First-principles data

PBE gives the (11-20) surface of BP (R-3m) (4.8 Å film) a surface energy σ of 1.98 J/m2.
PBE gives a (010)-oriented W3Mo2 surface (Fmmm) (6.8 Å thick) a surface energy σ of 3.14 J/m2.
PET-MAD-S 1.6 (machine-learned potential) gives a (11-20)-oriented rhombohedral Bi surface (6.9 Å thick) a surface energy σ of 0.52 J/m2. As measured, Bi (phase not stated) has a mean surface energy of 0.55 J/m² (523 K).
PBEsol gives a (010)-oriented CoNiB surface (Ima2) (4.9 Å thick) a surface energy σ of 3.23 J/m2.
LDA gives a (010)-oriented monoclinic Ga2S3 surface (Cc) (9.5 Å thick) a surface energy σ of 0.62 J/m2.
RPBE gives a (100)-oriented Cu3In2AlO6 surface (C2/m) (15.2 Å thick) (remark: doubtful: it includes the strain energy of another functional's geometry) a surface energy σ of 1.03 J/m2.
r²SCAN gives a (100)-oriented Ru5Rh surface (C2/m) (13.1 Å thick) (remark: doubtful: it includes the strain energy of another functional's geometry) a surface energy σ of 2.74 J/m2.
PBEsol predicts that the (11-20) surface of CdHgZn3S5 (R3m) (5.9 Å film) has a surface energy σ of 0.40 J/m2.
PET-MAD-S 1.6 (machine-learned potential) gives a (11-20)-oriented Si2CGe surface (R3m) (8.4 Å thick) a surface energy σ of 0.64 J/m2.
PBE predicts that the (11-20) surface of delafossite CuInO2 (R-3m) (10.1 Å film) has a surface energy σ of 0.82 J/m2.
PBEsol gives the (10-10) surface of alpha-Ti (P63/mmc) (5.1 Å film) (remark: doubtful: it includes the strain energy of another functional's geometry) a surface energy σ of 2.18 J/m2. When Ti (P63/mmc) is measured, the mean surface energy is 1.7 J/m².
PET-MAD-S 1.6 (machine-learned potential) gives the (110) surface of YScN2 (P4/mmm) (7.0 Å film) a surface energy σ of 1.15 J/m2.
PBE gives the (001) surface of Sc2AlN3 (I4/mmm) (19.6 Å film) a surface energy σ of 0.89 J/m2.
PBEsol predicts that a (10-10)-oriented In surface (P6_3/mmc) (11.6 Å thick) has a surface energy σ of 0.40 J/m2. As measured, In (I4/mmm) has a mean surface energy of 0.63 J/m² (generally measured just below melting point).
SevenNet-0 (machine-learned potential) predicts that the (11-20) surface of HfTaC2 (R-3m) (6.3 Å film) has a surface energy σ of 2.93 J/m2.
r²SCAN predicts that a (11-20)-oriented CsCrS2 surface (R-3m) (3.7 Å thick) has a surface energy σ of 0.23 J/m2.
PBEsol predicts that a (111)-oriented W surface (5.5 Å thick) has a surface energy σ of 3.91 J/m2. In experiments on W (bcc, Im-3m), the mean surface energy is 2.8 J/m².
PBE gives a (001)-oriented alpha-cristobalite SiO2 surface (7.1 Å thick) a surface energy σ of 1.90 J/m2. As measured, SiO2 (phase not stated) has a mean surface energy of 0.287 J/m².
MACE-MPA-0 (machine-learned potential) predicts that a (100)-oriented Cu3Al4 surface (C2/m) (17.4 Å thick) has a surface energy σ of 0.95 J/m2.
LAK gives a (11-20)-oriented Pb2SSe surface (R-3m) (8.5 Å thick) (remark: doubtful: it includes the strain energy of another functional's geometry) a surface energy σ of 0.24 J/m2.
revTPSS predicts that a (11-20)-oriented Pb2SeTe surface (R-3m) (4.4 Å thick) (remark: doubtful: it includes the strain energy of another functional's geometry) has a surface energy σ of 0.24 J/m2.
EAM (force field) predicts that a (110)-oriented beta-Co surface (8.6 Å thick) has a surface energy σ of 2.58 J/m2. Experiment gives Co (Fm-3m) a mean surface energy of 1.95 J/m² (solid-vapour, near melting point).
MACE-MPA-0 (machine-learned potential) predicts that a (010)-oriented W2MoSi6 surface (Fmmm) (7.9 Å thick) has a surface energy σ of 2.30 J/m2.
r²SCAN gives a (11-20)-oriented HfZr2S6 surface (P-3m1) (9.4 Å thick) a surface energy σ of -0.16 J/m2.
r²SCAN predicts that a (100)-oriented CoNiSi4 surface (Pmmn) (7.6 Å thick) (remark: doubtful: it includes the strain energy of another functional's geometry) has a surface energy σ of 1.75 J/m2.
PBEsol gives a (11-20)-oriented GaSe surface (P6_3/mmc) (9.6 Å thick) (remark: doubtful: it includes the strain energy of another functional's geometry) a surface energy σ of 0.49 J/m2.
PBEsol gives a (11-20)-oriented In3NPSb surface (P3m1) (6.1 Å thick) a surface energy σ of 0.43 J/m2.
PBE gives a (010)-oriented NiSi surface (Pmmn) (8.2 Å thick) a surface energy σ of 1.59 J/m2.
PBEsol predicts that a (11-20)-oriented PdAu surface (R-3m) (5.6 Å thick) has a surface energy σ of 1.65 J/m2.
PBEsol gives a (0001)-oriented hexagonal close-packed Pd surface (6.8 Å thick) a surface energy σ of 1.58 J/m2. Experimentally, Pd (fcc, Fm-3m) has a mean surface energy of 2.1 J/m².
PBE predicts that a (11-20)-oriented BaGeF6 surface (R-3m) (7.5 Å thick) has a surface energy σ of 0.19 J/m2.
LDA predicts that a (100)-oriented CoPtGeSi surface (P2_1) (8.9 Å thick) (remark: doubtful: it includes the strain energy of another functional's geometry) has a surface energy σ of 0.84 J/m2.